Simulation summary

formula & symmetry & case & functional & mean density of states in a window of roughly ±0.2 eV centred on E$_{F}$ [states/eV per atom] & spin polarisation near the Fermi level [%] & largest single-site spin moment (m$_{max}$) [μB] \\
\hline
Fe3Pb & P63/mmc & on the lattice of Fe3Sn & DFT (PBEsol) & 0.611 & 6.51 & 2.217 \\